Computed values

When Ta2W2Mo (#166) is calculated with r2SCAN, the theoretical band gap is 0.00 eV.